First-principles data

r2SCAN meta-GGA gives B19 WIr (space group Pmma) (-0.8% biaxial strain in the (001) plane) a near-Fermi-level density of states (DOS, window half-width ≈ 0.2 eV) of 0.601 states/eV per atom, an average v_F of 5.987 10⁵ m/s, an energy difference ΔE with respect to the unstrained lattice of 4.641 meV atom⁻¹ and a mean biaxial stress (tension positive) of -6.085 GPa.